Simulation summary

a-InGaZnO4 (6.9 OH/nm²), surface O atom (bonded to Ga, and to Si of the adsorbate; 0.1 Å above the adsorbate-free surface's top heavy atom) beside the adsorbed product of the step O-H* + SiH3(NiPr2) → O-SiH3* + HNiPr2, adsorption density 0.86 nm⁻² / r2SCAN+rVV10 (remark: one small patch, and a learned potential made the glass; the surface is metastable, as it has a lower form; the product may have lower forms) / O–Ga bond length: 1.79 angstrom / O–Si bond length to the adsorbate: 1.62 angstrom